Within DFT-r2SCAN, Zr2AlSi3 [Amm2, no. 38] is found to have a volume of 17 Å³ per atom. Within DFT-r2SCAN, YHfIrO6 [P-31c, no. 163] is found to have a volume of 13 Å³ per atom. Sr2O(CN2) [R-3m, no. 166] was studied in DFT-r2SCAN, where its volume equals 17 Å³ per atom. Ta4Nb2Ga3C3 [C2/c, no. 15] was studied in DFT-r2SCAN, where its volume equals 14 Å³ per atom. Within r2SCAN+U, BaCaNiF7 [P2_1/c, no. 14] is found to have a volume of 14 Å³ per atom. Within DFT-r2SCAN, Ti2Co2Ni2GaAl [P-4m2, no. 115] is found to have a volume of 13 Å³ per atom. Within DFT-r2SCAN, CoNiRh4Ga2 [P4/mmm, no. 123] is found to have a volume of 13 Å³ per atom. MgCr2O2(PO4)2 [Fddd, no. 70] was studied in r2SCAN+U, where its volume equals 10 Å³ per atom. Within DFT-r2SCAN, Sc6SbP2Se3 [C2/m, no. 12] is found to have a volume of 21 Å³ per atom. Within DFT-r2SCAN, ScZr2Ru3 [P-3m1, no. 164] is found to have a volume of 17 Å³ per atom. MgTiPd2 [P4/mmm, no. 123] was studied in DFT-r2SCAN, where its volume equals 16 Å³ per atom. K3RaBr4 [P6_3/mmc, no. 194] was studied in r2SCAN+rVV10, where its volume equals 37 Å³ per atom. TaNbPd2 [P4/mmm] was studied in DFT-r2SCAN, where its volume equals 16 Å³ per atom. Ba3Sr2CaO6 [C2/m, no. 12] was studied in DFT-r2SCAN, where its volume equals 19 Å³ per atom. SrCa2ZnSe4 [Cmcm, no. 63] was studied in r2SCAN+rVV10, where its volume equals 26 Å³ per atom. Within DFT-r2SCAN, Mg8PdZn3 [P2, no. 3] is found to have a volume of 19 Å³ per atom.